DFT results

When LuIrGe (Pnma) (wavelength: 633, thickness: 10) is calculated with r2SCAN, the CIELAB chroma is 0.00, the solar absorptivity of a planar surface is 53 %, the visible light transmittance of a 10 nm thick film is 30 % and the spectral width of the hyperbolic region is 0.00 eV.
We ran r2SCAN on Pt4Sn6Sb3Te3 (R3) (wavelength: 633, thickness: 10) and found that its CIELAB chroma is 1, its solar absorptivity of a planar surface is 48 %, its visible light transmittance of a 10 nm thick film is 17 % and its spectral width of the hyperbolic region is 0.00 eV.
When Hf4NiIr3 (Amm2) (wavelength: 633, thickness: 10) is calculated with r2SCAN, the CIELAB chroma is 5, the solar absorptivity of a planar surface is 45 %, the visible light transmittance of a 10 nm thick film is 22 % and the spectral width of the hyperbolic region is 0.08 eV.
When ThTc2Ru2B4 (P42) (wavelength: 633, thickness: 10) is calculated with r2SCAN, the CIELAB chroma is 1, the solar absorptivity of a planar surface is 47 %, the visible light transmittance of a 10 nm thick film is 18 % and the spectral width of the hyperbolic region is 0.00 eV.
We ran r2SCAN on Nb2InC MAX phase (wavelength: 633, thickness: 10) and found that its CIELAB chroma is 6, its solar absorptivity of a planar surface is 48 %, its visible light transmittance of a 10 nm thick film is 24 % and its spectral width of the hyperbolic region is 0.00 eV.
We ran r2SCAN on Ta3BeN (Cmcm) (wavelength: 633, thickness: 10) and found that its CIELAB chroma is 4, its solar absorptivity of a planar surface is 45 %, its luminous transmittance in daylight (10 nm film) is 24 %, its spectral width of the hyperbolic region is 0.00 eV and its reflectance contrast between polarisations at 633 nm is 3 points.
We ran r2SCAN on LuPtGe (Pnma) (wavelength: 633, thickness: 10) and found that its CIELAB chroma is 4, its solar absorptivity of a planar surface is 49 %, its visible light transmittance of a 10 nm thick film is 33 % and its spectral width of the hyperbolic region is 0.00 eV.